DFT results

manganese mononitride (MnN) (I4/mmm) / HSE06 / density of states N(E) averaged over approximately EF ± 0.4 eV 0.208 states/eV per atom / highest spin moment of any atom 3.562 μ_B [measured: MnN (θ, tetragonally distorted rocksalt, I4/mmm): ordered moment = 3.3 μB (for Mn, 298 K, neutron powder diffraction)]
WO3 (Pbcn), -1% biaxial strain in the (001) plane / HSE06 / a 7.474 angstrom / b 7.650 angstrom / cell length c 7.683 angstrom / density 7.010 g/cc / average nearest-neighbour interatomic distance 1.777 angstrom / minimum first-shell coordination distance d_min of W 1.762 angstrom [measured: unstrained WO3 (orthorhombic, Pbcn): density = 7160 kg/m³ (298 K)]